Ti (P6_3/mmc, hexagonal), C_i, C at its preferred site, with 6 Ti in its coordination shell
functional: r2SCAN meta-GGA
closest C-Ti contact: 2.09 angstrom
C offset from the nearest ideal Ti position: 2.05 angstrom

Ti2N (P4_2/mnm, tetragonal), C_i, most stable site, C takes a site of N and pushes that atom out, C next to 6 Ti, host N displaced off the lattice sites
functional: r2SCAN meta-GGA
closest C-Ti contact: 2.09 angstrom
C offset from the closest perfect-lattice N position (a vacancy): 0.03 angstrom